Compound; Case; Theory; Remark; log10(r_net / s⁻¹) per site at 150 °C, competing reactions neglected; log10(r_net / s⁻¹) per site at 250 °C, competing reactions neglected; log10(r_net / s⁻¹) per site at 350 °C, competing reactions neglected; log10(r_net / s⁻¹) per site at 450 °C, competing reactions neglected
amorphous SiO2 with 4.1 OH per nm², carrying the product of O-H* + RuCp2 → O-Ru(C5H5)* + CpH; reaction Ru(C5H5)* + H2 → RuH* + CpH, at a gas pressure of 10 Pa, in a 1.45 nm² simulation cell; transition-state theory on r2SCAN+rVV10; "not checked against measurements; a lower path may exist; a structure isn't fully relaxed; one patch of a glass that a learned potential made; the precursor's own reaction is doubtful; the product can fall back, so it assumes a further step that takes 1 s; the slab has a lower form"; -13.3; -12.9; -12.7; -12.5